[DFT (PBEsol)] Ir in Fm-3m, No. 225, Co solute atom at the (111) surface, hcp-site cobalt adatoms on the 12.5 Å wide terraces of non-reconstructed vicinal (332), spaced 8.1 Å apart parallel to the close-packed B step with triangular microfacets (remark: converged only to about 0.04 eV): work function change relative to the clean surface = -0.47 eV
[HSEsol] rhombohedral AlLaO3, Sr_La-Hf_Al complex, lowest formation energy configuration for each q (remark: one charge would lose its carrier to a band; not checked against measurements): (2+/+) defect level above the top of the valence band = 0.00 eV
[HSE06-D3(BJ)//r²SCAN+rVV10] Si(111), with one H on each top Si atom, etch step (*Si)SiBr3 + HBr(g) → *SiH + SiBr4(g) (HBr breaking the last Si-Si back bond; once the site has reacted with 2 HBr), 1.15 nm² cell (remark: its k-points omit Γ, so the gap may be too wide): computed thin-slab energy gap before the reaction step, taking surface states into account = 1.91 eV, E_HOMO − E_vac of the slab before reaction = -5.68 eV, slab conduction band minimum (CBM) including surface states, relative to vacuum, before reaction = -3.77 eV
[r²SCAN on r²SCAN+rVV10 geometries] aminated m-HfO2(001) surface with bridging NH2 and bridging OH coverages of 3.8 and 3.8 nm⁻², respectively, reacted W(CO)6 (turned into C6H2NO6W (with NH2 from the slab, on Hf)), adsorption density 0.95 nm⁻² (remark: the surface is metastable, as it has a lower form; other products may be lower): ΔE_vac (adsorbate-covered minus adsorbate-free surface) = 0.82 eV
[ωB97M-V/SMD//B3LYP-D4 with 12 explicit outer waters] [Ce(SO4)(H2O)7]²⁺ + H2O ⇌ [Ce(SO4)(OH)(H2O)7]⁺ + H⁺ (aq), ligand, in any protonation state: sulfate (remark: this method missed its lab check; the method's mean absolute error on like measurements is 1.6 log units): acidity constant pK_a at 25 °C = -0.7, standard reaction Gibbs energy at 25 °C = -3.9 kJ mol⁻¹
[r2SCAN meta-GGA] Cu substituting for Ti at the Σ5 (210)[001] symmetric tilt grain boundary in rock-salt TiN, one solute atom per 0.80 nm² (remark: not checked against measurements): change in ideal work of separation per segregant atom, Rice-Wang thermodynamic model, segregant at its most favourable site on either fracture surface (negative if embrittling) = -0.44 eV, areal change in separation energy caused by the solute, for the most favorable site on either fracture surface = -0.09 J/m², E_seg^FS (substitutional in bulk TiN → lowest-energy site on either fracture surface, negative = bound) = -1.33 eV
[DFT (PBEsol)] isolated W adatom on Cu(100) whose top layer contains Co at a fraction of 1/4 (remark: the same calculation in r2SCAN+rVV10 missed its lab check on metal adatoms; a lower site may have been missed; the adatom is metastable, as it's lower once it enters or rearranges the surface; functionals disagree on its spin; the added element's arrangement is assumed): energy of adsorption from the free atom (negative for stable adsorption) = -5.696 eV
[RPBE] diffusion of the interstitial N along the (211) twin boundary in C11b WSi2 (remark: not checked against measurements): migration barrier along [1-20] = 1.13 eV, migration barrier along [21-5] = 1.13 eV, excess migration barrier over bulk for the easiest direction = 0.32 eV, migration barrier in the easiest direction minus the bulk's, plus the segregation energy = -1.50 eV
[r2SCAN meta-GGA] Fe at the coincidence interface of Cu(111) with bcc Ta(110), substituting on the most compressed Cu site, one solute atom per 0.78 nm², matched at 14:10 surface cells, rotated by 10.2°, Ta strained by 3.1% and -2.7% (remark: not checked against measurements; an idealized interface, with no sites tried inside the Ta): ΔE_seg (bulk Cu substitutional reference, negative = exothermic segregation) = -0.04 eV
[r²SCAN+rVV10] clean (001) surface of Si0.25Ge0.75, 2×1-reconstructed, band of the Si-H stretch of SiH3 bonded to Si (the lower in wavenumber of 2 such; one mode per cell) at the reacting site after the step Si2H6(g) → Si2H5* + H* (at the two atoms of one dimer (bare Si and bare Si)), 2.5 nm² surface cell (remark: not checked against measurements; the product may have lower forms): infrared intensity per cell for polarization perpendicular to the surface = 48 km/mol
[r²SCAN molecular dynamics] initially bare Ru(0001), then modified (added O: 1.3 per nm²), recoil ejection of RuO from the surface, kick along the outward normal to the group RuO as a whole with ligands that it shared with its neighbours, which has 9 Ru-Ru and 2 O-Ru bonds to the surface and whose Ru lies 1.09 Å below the highest atom, 0.76 nm² cell at 0 K, one trajectory after a recoil of 10.3 eV, the departing fragment being the kicked atoms with any ligands that hung on them, less any that have broken away: backward pull on the departing fragment at 167.72 fs = -0.86 eV/Å
[r²SCAN + T-matrix and Boltzmann transport] GaN, Pt_Ga, q = -1, S = 2/2, without phonon–carrier scattering, orientational average (remark: this method missed its lab check on dopants that give free carriers; the defect's scattering is probably a little low; leaves out scattering by the defect's spin or reorientation; rough, as it's largely extrapolated to long waves): k_L (300 K, defect conc. 1e21 cm⁻³) = 16.9 W m-1 K-1
[DFT (PBEsol)] (110)-stacked superlattice of perovskite-structured BaTiO3 and BaZrO3, sublayers of 1 and 1 cation planes, respectively, stress-free P4mm structure (remark: not checked against measurements): softest optical mode frequency at Γ (40 atoms per cell, LO-TO splitting not included) = 80 cm-1, highest zone-centre optical phonon frequency in the 40-atom cell without LO-TO splitting = 791 cm-1
[B2GP-PLYP-D3(BJ)//ωB97X-D3(BJ)] gas-phase ion-pair formation e⁻ + CrCp(CO)(NO) → CrCp(CO)⁺ + NO⁻ + e⁻ (remark: not checked against measurements): 0 K thermochemical threshold energy = 8.25 eV
[HSE06 on r²SCAN geometries] amorphous In-Zn-O with In:Zn = 1:1, H atom (of a hydroxyl; nearest O at 0.974 and 1.84 Å; its O has Zn at 2.05 Å (which has 5 O), Zn at 2.05 Å (4 O)) at interstitial H (charge -1; as a hydroxyl; nearest metals Zn at 2.5 Å, Zn at 2.7 Å, In at 2.8 Å, In at 2.8 Å and In at 3.0 Å) (remark: such values missed their lab check, which had only other elements; a learned potential made the glass; it may ionize in a larger cell; metals trap two of the electrons, and in HSE06 such forms are almost never as stable as charge +1): ²H quadrupolar coupling constant (C_Q) = 0.263 MHz, η_Q = 0.04
[DFT (PBEsol)] 4H-SiC(0001) with 1 ML of H atop the surface Si atoms, band of the symmetric N-C stretch of CH3 bonded to N (mixed with the rock of CH3 bonded to N; 3 modes per cell) at the reacting site after the step Si-H* + Hf(NMe2)4 → Si-Hf(NMe2)3* + HNMe2, 1.0 nm² surface cell (remark: not checked against measurements; the product may have lower forms; rough, from few k-points): sum of the two in-plane components of the infrared intensity per cell = 370 km/mol
[RPBE//rev-vdW-DF2] SiH3 adsorbed on Mo(321) precovered with 3.0 (CH3)3CN per nm², 1.67 nm² cell (remark: the same calculation in rev-vdW-DF2 missed its lab check on clean surfaces; the layer has a lower arrangement that the search missed; the search may have missed a lower arrangement of the layer): formation energy (reference species: SiH4(g), H2(g)) = -1.72 eV
[r2SCAN meta-GGA] amorphous In-Ga-Zn oxide (In:Ga:Zn = 10:1:1), In atom (bonded to 6 O; to 5 O without the defect; 3.84 Å from the defect) at an O vacancy holding one H (charge +1; as H on metal; the missing O was bonded to 2 In and 1 Ga; nearest metals Ga at 2.0 Å, In at 2.3 Å, In at 2.7 Å, Zn at 3.7 Å and Ga at 3.8 Å) (remark: not checked against measurements; a learned potential made the glass; without the cell's charged background, about 0.2 eV higher per unit of positive charge; with the core hole its sign may differ): In 1s binding energy shift in the initial-state approximation, relative to the In mean in the pristine film = 0.04 eV, ΔE_B(In 1s, initial state) with respect to the same site in the defect-free cell = 0.49 eV
[r2SCAN meta-GGA] amorphous phase of In-Ga-Zn-O with 2:3:1 cation stoichiometry, O atom (bonded to 2 Ga and 1 Zn; 2.47 Å from the defect) at interstitial H (charge -1; as a hydroxyl; nearest metals Ga at 2.5 Å, In at 2.7 Å, Ga at 2.9 Å, In at 2.9 Å and Ga at 3.1 Å) (remark: such values missed their lab check; a learned potential made the glass; metals trap two of the electrons, and in HSE06 such forms are almost never as stable as charge +1): ¹⁷O quadrupolar coupling constant C_Q = 4.83 MHz, η_Q = 0.59
[r2SCAN meta-GGA] Nb-for-Rh substitution at the Σ5 (310)[001] symmetric tilt grain boundary in RhAl of CsCl type, A = 0.84 nm² per solute (remark: not checked against measurements): min E_seg vs. substitutional solute in bulk RhAl (E_seg < 0: segregation favored) = -1.79 eV
[HSE06 hybrid DFT] O vacancy near the interface of HfO2/SiO2 on Si(110), 0.3 Å into amorphous SiO2 from interface 2 = first SiO2/HfO2 boundary, 1 Hf + 1 Si coordinated site (remark: one site in one model): spin-only total magnetic moment of the supercell, charge state 0 = 0.00 μB, shortest interatomic distance across the vacant site, Si-Hf, for charge state q = 0 = 2.85 Å
[harmonic transition-state theory on optB88-vdW//rev-vdW-DF2] the reaction Rh(EtCp)(cod)* → Rh(cod)* + (EtCp)* on Rh(111) precovered with 7.6 O per nm², 1.57 nm² cell, cod: 1,5-cyclooctadiene (remark: the same calculation in rev-vdW-DF2 missed its lab check on clean surfaces' barriers; includes a transfer of charge that depends on the cell, and is probably overstated; the layer has a lower arrangement that the search missed; the layer rearranges into a higher form than its reference, and a lower one may exist; the search may have missed a lower arrangement of the layer; the saddle is mainly another motion than the bond's breaking; may be too fast, as any rise to the separated fragments isn't counted): log₁₀ of the forward rate constant k_f (s⁻¹) at 200 °C = -2.7, log₁₀ of the forward rate constant k_f (s⁻¹) at 300 °C = -0.2, log₁₀ of the forward rate constant k_f (s⁻¹) at 400 °C = 1.6
[r²SCAN+rVV10] α-cristobalite SiO2(101) with 4.9 single silanols per nm², band of the Si-O stretch of OH bonded to Si (mixed with the bend of OH bonded to Si; motion of the slab's own bonds; 8 modes per cell) at the reacting site before the step O-H* + SiMe3Cl → O-SiMe2Cl* + CH4, 1.6 nm² cell: d_avg of the bonds involved in the stretching mode = 1.630 Å, longitudinal interatomic force constant (Cartesian IFC) of the bond = 26.3 eV/Å², proportion of the band due to the named motion = 52 %
[PBEsol on rescaled r²SCAN geometries] excess fluorine atom in a-Ti47N33O20, no ZPVE, mean of per-cell values (remark: not checked against measurements; a site's energy may be too low, if the glass itself settled; a most stable site has a host atom moved to another place, and a lower one may have been missed; the glass itself settled at a site, which makes this unsure; a cell of the glass isn't fully settled; a learned potential made the glass): solution energy E_sol at the lowest-energy site (per atom, referenced to F2 gas) = -4.75 eV
[r2SCAN meta-GGA] amorphous phase of In-Ga-Zn-O with 1:1:2 cation stoichiometry, O atom (bonded to 1 In and 2 Ga; 2.34 Å from the defect) at interstitial H (charge -1; as H on metal; nearest metals Ga at 1.7 Å, In at 1.9 Å, Zn at 2.8 Å, Zn at 2.9 Å and Zn at 3.2 Å) (remark: such values missed their lab check; a learned potential made the glass; usually not the lowest form at this charge): ¹⁷O quadrupolar coupling constant C_Q = 5.82 MHz, η_Q = 0.21
[PBE0-D3(BJ)//ωB97X-D3(BJ)] gas-phase dissociative ionization e⁻ + MnCp(CO)(PF3) → MnCp(PF3)⁺ + CO + 2 e⁻ (remark: not checked against measurements; a ground state's spin is unsure): 0 K thermochemical threshold energy = 7.20 eV
[ωB97X-D3(BJ)] gaseous SeCl(NiPr2)⁻, doublet, in loosely held pieces, anion of: chloro(diisopropylamido)selenium: stockholder (Hirshfeld) charge on Se = -0.13 e, stockholder (Hirshfeld) charge on Cl = -0.74 e, integrated spin density on the Se atom (Hirshfeld partitioning) = 0.56, integrated spin density on the Cl atom (Hirshfeld partitioning) = 0.00
[r²SCAN with half a core hole] amorphous In-Zn-O with In:Zn = 5:1, O atom (neighbours In at 2.22 Å (which has 6 O), In at 2.22 Å (5 O), In at 2.25 Å (6 O), In at 2.29 Å (5 O); 2.43 Å from the defect) at an O vacancy (charge +2; the missing O was bonded to 3 In; nearest metals In at 2.3 Å, In at 2.4 Å, In at 2.4 Å, In at 3.2 Å and In at 3.5 Å) (remark: such values missed their lab check; a learned potential made the glass): chemical shift of the O K absorption edge onset vs. the same atom with the defect absent = 0.06 eV, E_centroid(with defect) − E_centroid(without defect) for the same atom's O K-edge absorption = 0.04 eV
[r²SCAN with semicore states] amorphous In-Zn oxide (In:Zn = 2:1), O atom (bonded to 3 In and 1 Zn at 1.99 to 2.31 Å), defect-free, quenched sample 8 (remark: such values missed their lab check; a learned potential made the glass; the sign means little, as η is near 1): ¹⁷O quadrupolar coupling constant C_Q = 2.53 MHz
[PBEsol on rescaled r²SCAN geometries] TiSi2 in Fddd, interstitial P, P takes a site of Si and pushes that atom out, under 1 bar of P2, if no compound forms (remark: not checked against measurements; the lowest interstitial has a host atom off its site, which may take a high barrier to reach; in the undisturbed crystal it would dissolve less, bind to vacancies more strongly and perhaps move faster): log10 of the phosphorus solubility (atoms per host atom) at 100 °C = -16.6, log10 of the phosphorus solubility (atoms per host atom) at 400 °C = -10.9, log10 of the phosphorus solubility (atoms per host atom) at 800 °C = -8.2
[HSE06 on r²SCAN geometries] amorphous In-Zn-O with In:Zn = 1:2, In atom (bonded to 5 O; 3.77 Å from the defect) at an O vacancy holding one H (charge -1; as H on metal; the missing O was bonded to 4 Zn; nearest metals Zn at 1.8 Å, Zn at 1.8 Å, Zn at 2.0 Å, Zn at 2.1 Å and Zn at 2.9 Å) (remark: such values missed their lab check, which had only other elements; a learned potential made the glass; it may ionize in a larger cell; metals trap two of the electrons, and in HSE06 such forms are almost never as stable as charge +1): ¹¹⁵In quadrupole coupling C_Q (eQV_zz/h) = 202 MHz
[r²SCAN ΔSCF on r²SCAN+rVV10 geometries] pristine Cu2O (111) facet, Cl atom (bonded to Cu of the surface) of reacted SiMe3Cl (split into C3H9Si (on Cu and O) and Cl (on Cu)), adsorption density 0.81 nm⁻² (remark: not checked against measurements; another termination may be more stable; the surface is metastable, as it has a lower form; includes a rearrangement of the slab; other products may be lower): Cl 2p3/2 binding energy minus that of Cl bonded to Si in gaseous SiMe3Cl = -2.20 eV, initial-state part of the Cl 2p3/2 shift (relative to Cl bonded to Si in gaseous SiMe3Cl) = 0.09 eV, final-state (screening) part of the Cl 2p3/2 shift (relative to Cl bonded to Si in gaseous SiMe3Cl) = -2.29 eV